First-principles data

monoclinic Na$_{4}$ZnPd$_{3}$O$_{8}$ (C2/m) by r²SCAN => first-neighbor distance r(Pd–O) 2.02 angstrom, first-neighbor distance r(Zn–O) 2.06 angstrom, first-neighbor distance r(Na–O) 2.19 angstrom
orthorhombic V$_{3}$CrMn (Cmcm) by r²SCAN => EFG V$_{zz}$ (Cr) -0.47 ×10²¹ V/m², (V$_{xx}$ − V$_{yy}$)/V$_{zz}$ at the Cr site 0.29, absolute value of eQV_zz/h at the chromium nucleus 1.69 MHz, highest NQR transition frequency for Cr 0.856 MHz, EFG V$_{zz}$ (Mn) 0.26 ×10²¹ V/m², (V$_{xx}$ − V$_{yy}$)/V$_{zz}$ at the Mn site 0.42
monoclinic PaS$_{3}$ (P2$_{1}$/m) by r²SCAN+rVV10 => Pa 6d PDOS per atom integrated over occupied states 2.6, Pa 5f PDOS per atom integrated over occupied states 1.7, occupied Pa 5f band center relative to the Fermi level -2.29 eV, S 3p PDOS per atom integrated over occupied states 4.2, occupied S 3p band center relative to the Fermi level -3.66 eV
monoclinic BaV$_{2}$O$_{6}$ (P2$_{1}$/c) by r²SCAN => average electron effective mass 2.70 m_0
orthorhombic Zr$_{2}$Cu$_{3}$Ga (Fmmm) by r²SCAN => ratio of absorption cross-section to particle volume for a small sphere suspended in water at wavelengths of 400 to 700 nm 16 μm²/μm³, ratio of absorption cross-section to particle volume for a small sphere suspended in water at wavelengths of 700 to 1350 nm 5.5 μm²/μm³
K5Pu3O12 (P-62m) by r²SCAN+U => first-neighbor distance r(Pu–O) 1.85 angstrom, first-neighbor distance r(K–O) 2.70 angstrom
cubic MgMo$_{2}$O$_{4}$ (Fd-3m) by r²SCAN+U => first-order pressure coefficient of the electronic gap 20.3 meV/GPa, calculated bandgap volume deformation potential α$_{V}$ -3.19 eV, volume dependence of the magnetic moment, ∂ln m/∂ln V 0.37, bulk modulus (K) 158 GPa
trigonal RbLiHgF$_{6}$ (P312) by r²SCAN => onset of opposite-spin states below the top of the valence band 0.69 eV, opposite-spin CBM relative to the overall CBM 4.42 eV
C13H8F2N4S (C2/c) by r²SCAN+rVV10 => E$_{hull}$ 404 meV atom⁻¹, cohesive energy E$_{c}$ 5.12 eV/atom, crystal density 1.57 g/cm3
triclinic C$_{16}$H$_{20}$CoMo$_{6}$N$_{6}$O$_{22}$ (P-1) by r²SCAN+rVV10 => magnetization M 0.0 Bohr magnetons per atom
orthorhombic V$_{2}$Te$_{2}$O$_{9}$ (Fdd2) by r²SCAN => elastic constant C$_{11}$ 75.7 GPa, elastic constant C$_{12}$ 14.9 GPa, elastic constant C$_{13}$ 27.9 GPa, elastic constant C$_{22}$ 75.8 GPa, elastic constant C$_{23}$ 15.3 GPa, elastic constant C$_{33}$ 90.4 GPa
monoclinic Nb$_{2}$NiTe$_{6}$ (C2/m) by r²SCAN+rVV10 => free-carrier plasma energy without interband screening 1.96 eV, smallest principal value of unscreened ħω_p 0.73 eV, lowest-energy plasmon 18.06 eV, absorptance averaged over the solar spectrum in the opaque limit 57 %, luminous transmittance of a 10 nm thick film 35 %, width of the energy range where the principal components of Re ε differ in sign 0.05 eV